{"compound": "In2Ta5Ti", "space_group": "I4/mmm", "method": "r2SCAN", "near-Fermi-level density of states (DOS, window half-width ≈ 0.4 eV) [states/eV per atom]": 0.692, "energy of mixing ΔE_mix (reference states: Ti3In and Ta3In, both in space group P4/mmm) [meV/atom]": 59.65}
{"compound": "LuO3V", "space_group": "Pnma", "method": "HSE06", "computed E_gap [eV]": 2.43}
{"compound": "MgCuP", "space_group": "P4/nmm", "method": "LDA", "remark": "doubtful: it includes the strain energy of another functional's geometry", "formation energy per atom [eV atom⁻¹]": -0.44}
{"compound": "PtV8", "space_group": "I4/mmm", "method": "MEAM (force field)", "lowest zone-center optical phonon frequency (negative if imaginary) [cm⁻¹]": 95.99}
{"compound": "Cr2O8PbTl2", "space_group": "R-3m", "system": "Sn-for-Cr substitution, 1 out of 4", "method": "MS-B86bl", "remark": "doubtful: it includes the strain energy of another functional's geometry", "substitution energy [eV]": 4.97}
{"compound": "ordered W0.5Mo0.5Si", "space_group": "P4mm", "system": "Ta-for-Mo substitution, 1 out of 8", "method": "r2SCAN", "near-Fermi-level density of states (DOS, window half-width ≈ 0.4 eV) [states/eV per atom]": 0.300}
{"compound": "NbCu2Zn3", "space_group": "P4/mmm", "system": "(110) surface, 4.0 Å film", "method": "r²SCAN+SOC", "near-Fermi-level density of states (DOS, window half-width ≈ 0.2 eV) [states/eV per atom]": 0.547}
{"compound": "AgCuIn4", "space_group": "P4/mmm", "method": "SevenNet-l3i5 (machine-learned potential)", "C44 [GPa]": 9.01, "Hill-averaged Poisson ratio": 0.410, "longitudinal wave velocity of the polycrystalline aggregate [km/s]": 2.889, "vt (polycrystal) [km/s]": 1.126, "Debye temperature from elastic wave velocities [K]": 132.1}
{"compound": "Sc2InS", "system": "(11-20) film, about 9 Å thick (on the ordered crystal's own axes)", "method": "MS-PBEl", "E_vac − EF [eV]": 2.70}
{"compound": "GeHfNi(10-10) surface", "space_group": "P63mc", "system": "7.0 Å thick film", "method": "PBEsol", "computed E_gap [eV]": 0.00}
{"compound": "MgPd4Sc2Sn", "space_group": "R-3m", "system": "neutral vacant Pd site (next to 3 Mg, 6 Pd, 4 Sc and 1 Sn), calculated in a cell of 32 atoms", "method": "r2SCAN", "near-Fermi-level density of states (DOS, window half-width ≈ 0.4 eV) [states/eV per atom]": 0.448}
{"compound": "IrNaS2(10-10) surface", "space_group": "P-3m1", "system": "15.7 Å thick film", "method": "vdW-DF3-opt2", "electron affinity (EA) [eV]": 4.45}
{"compound": "antifluorite Li2S", "space_group": "Fm-3m", "system": "(110) surface, 10.1 Å film", "method": "HSE06@PBE", "computed E_gap [eV]": 4.40}
{"compound": "PdY3Zn2(110) surface", "space_group": "P4/mmm", "system": "9.9 Å thick film", "method": "PBEsol", "E_vac − EF [eV]": 3.37}
{"compound": "Al2Hf2Pt", "space_group": "P4/mbm", "method": "MVS", "near-Fermi-level density of states (DOS, window half-width ≈ 0.4 eV) [states/eV per atom]": 0.329}
{"compound": "ordered HfSi0.25Ge0.75", "space_group": "Pm-3m", "method": "MS2", "remark": "doubtful: it includes the strain energy of another functional's geometry", "formation energy per atom [eV atom⁻¹]": -0.58}